Calculated properties

Task: estimate the ωB97X-D3(BJ) result for gaseous As(NH2)(NHtBu)2⁺ (doublet, cation of: aminobis(tert-butylamino)arsine).
Answer: As-N distance (center to ligand) 1.797 Å, smallest N-As-N angle 102 degrees and largest N-As-N angle 104 degrees